Simulation summary

(100) tetragonal ordered ZnSe<sub>0.5</sub>Te<sub>0.25</sub>S<sub>0.25</sub> surface [I-42m], slab thickness = 14.2 Å
functional: HSE06@PBE
electron affinity: 3.71 eV

BiSbS2I2 [Pmc21], sheet, 1 layer
functional: PBE+D3(BJ)
electron affinity: 4.43 eV

rhombohedral cesium dichloroiodide (CsICl<sub>2</sub>) [R-3m], (11-20) surface, slab thickness = 12.0 Å
functional: PBE+D3(BJ)
electron affinity: 3.62 eV

NaLiAl2O4 [C2/m], (010) surface, 4.3 Å film
functional: PBE
electron affinity: 2.60 eV

CdHgS2 [P3m1], (11-20) surface, 6.3 Å film
functional: PBE
electron affinity: 4.32 eV

ordered PdPtTe<sub>0.5</sub>Se<sub>1.5</sub>S<sub>2</sub>, two-dimensional structure
functional: RPBE
remark: doubtful
electron affinity: 3.74 eV

(010) γ-yttrium disilicate surface, slab thickness = 16.2 Å
functional: r2SCAN
electron affinity: 1.91 eV

AlBAs<sub>2</sub>, (11-20) slab, around 9 Å thick, {110} surface in the parent cubic setting, substitutional P on the outermost As sites
functional: WC
electron affinity: 4.70 eV

monoclinic ordered WS<sub>1.5</sub>Se<sub>0.5</sub> [Cm], two-dimensional structure, 2 monolayers
functional: PBE+D3(BJ)
remark: doubtful
electron affinity: 3.73 eV

lead selenide (PbSe), (110) slab, ~9 Å thick
functional: LDA
electron affinity: 4.04 eV

(010) orthorhombic ordered Sn<sub>0.5</sub>Si<sub>0.5</sub>O<sub>2</sub> surface [Cmmm], slab thickness = 9.7 Å
functional: HSE06@PBE
electron affinity: 5.24 eV

(11-20) w-boron nitride surface, slab thickness = 12.7 Å
functional: PBEsol
electron affinity: 2.79 eV
experimental value: BN (cubic, F-43m): electron affinity -0.3 eV